First-principles data

| Formula | Space group | Case | Theory | Remark | Surface energy [J/m^2] |
|---|---|---|---|---|---|
| HfMo7(110) surface | C2/m | - | r²SCAN | - | 2.9 |
| CoP | Pnma | (011) surface | r²SCAN | - | 1.1 |
| Hg4Be3SnTe8(110) surface | P-4 | - | r2SCAN+rVV10 | - | 0.2 |
| ThRu2P2(20-21) surface | P3_221 | - | r²SCAN | - | 1.6 |
| NaCa2Mg8Rh4 | I4/mmm | (112) surface | r²SCAN | - | 0.9 |
| HfTi3Ru4(211) surface | Im-3m | - | r²SCAN | - | 2.9 |
| KSc2NbS4(10-1) surface | P2/c | - | r²SCAN | perhaps lowered by a distortion | 0.6 |
| NiAs-type rhodium monotelluride(20-21) surface | - | - | r2SCAN+rVV10 | - | 0.7 |
| Ba10CuB5N12 | I-42m | (110) surface | r²SCAN | may be polar | 0.7 |
| BaLa2GeSe2(010) surface | Cmcm | - | r2SCAN+rVV10 | - | 0.4 |
| Na8Th3ZrTe12(130) surface | C2 | - | r²SCAN | - | 0.4 |
| Ta8Nb4N11(10-17) surface | R-3m | - | r²SCAN | - | 2.9 |
| Co2SiP(510) surface | C2/m | non-spin-polarized | r²SCAN | - | 1.6 |
| Ac2MgHfTe6(101) surface | P2_1/c | - | r2SCAN+rVV10 | - | 0.6 |
| Ba2CaB2N4(01-12) surface | R-3m | - | r2SCAN+rVV10 | - | 1.2 |
| Zr5In12Sn3 | I4/m | (132) surface | r²SCAN | - | 0.9 |
| Ba3Bi4O12(211) surface | Im-3m | - | r²SCAN | - | 0.8 |
| Pt2AuAl | P4/mbm | (211) surface | r²SCAN | - | 1.6 |
| Y3Cd2Ga4Si2 | P-3m1 | (0001) surface | r²SCAN | - | 0.7 |
| Ti2Se3S3 | Pm | (100) surface | r²SCAN | - | 0.1 |
| Sc4Ru7As6 | Im-3m | (211) surface | r²SCAN | - | 1.7 |
| LuHf2Re6 | R-3m | (01-18) surface | r²SCAN | - | 3.0 |
| In2SiSe4(310) surface | I222 | - | r2SCAN+rVV10 | - | 0.3 |
| Si2O3Se(011) surface | Ima2 | - | r²SCAN | may be polar | 1.8 |
| Cu2HgSnSe3S(100) surface | Cm | - | r²SCAN | - | 0.4 |
| AlTi4N3 | P63/mmc | (10-11) surface | PBEsol | - | 2.2 |
| NiCu16ZnGe6(101) surface | Pm | non-spin-polarized | r²SCAN | - | 1.1 |
| Mn3Fe9Si4(122) surface | Amm2 | - | r²SCAN | - | 1.9 |
| TiWMn2Fe2Si2(102) surface | I-42d | non-spin-polarized | r²SCAN | - | 3.0 |
| Y3Pd4(41-50) surface | R-3 | - | r²SCAN | - | 1.3 |
| hexagonal Laves phase Mn2Co3Ge | P63/mmc | (21-30) surface | r²SCAN | - | 2.0 |
| CoCuIn2Sn4 | C2/m | (010) surface, no spin | r²SCAN | - | 0.4 |